Compound & Space group & Case & Functional & Remark & Directionally averaged hole effective mass (harmonic mean) [m0] \\
\hline
Ag$_2$GaAlO$_4$ & C2/m, No. 12 & - & PBEsol & doubtful: the gap is so narrow that the bands may be inverted & 1.152 \\
InI & - & nanosheet & PBEsol & - & 0.282 \\